Computed values

* m-HfO2 (011) slab in vacuum (P21/c, 8 cation layers), with 1 HCl taken up on each face per 37 Å² cell: r2SCAN+rVV10 (remark: not checked against measurements) avg. cation Bader charge, cation layer no. 1 from surface, avg. of both faces 2.62 e, avg. cation Bader charge, cation layer no. 2 from surface, avg. of both faces 2.65 e, avg. cation Bader charge, cation layer no. 3 from surface, avg. of both faces 2.65 e, avg. cation Bader charge, cation layer no. 4 from surface, avg. of both faces 2.65 e